At the DD-PBE0 on HSE06 geometries level, the Mn_{Ga}–Be_{i} complex in gallium nitride (GaN) (charge +2, spin 2, about Cs symmetry, nucleus: Mn with 4 N at 1.93 to 2.21 Å, part of the defect and with the most spin) (remark: transition-metal guests' couplings missed their lab check; the orbital term is left out, and may be large) shows a ⁵⁵Mn isotropic hyperfine coupling constant of -79.3 MHz and a ⁵⁵Mn anisotropic hyperfine coupling b (A∥ = a + 2b) of -21.7 MHz.